DFT results

We ran HSE06 ΔSCF on r²SCAN+rVV10 geometries on a Hf atom (in C9H23HfN3; bonded to 3 N, and to 2 O of the surface) of the adsorbed product of the step O-Hf(NEtMe)3* + O → O-Hf(NEtMe)2(NMeCHMe)* + OH (earlier: Hf(NEtMe)4 binds at O-H and loses NEtMe as HNEtMe) on hydroxylated monoclinic HfO2(-111) surface (2.3 terminal OH/nm², 2.3 bridging OH/nm²) (adsorbate coverage of 0.76 per nm²) (remark: its lab check passed, but had no case like this; its calibration, in a metal, may not carry over; the product may have lower forms; less sure for a transition metal in a compound) and found that its core-level Hf 4f7/2 binding energy (from the vacuum level of the adsorbate-free surface, calibrated to one measured line) is 20.21 eV.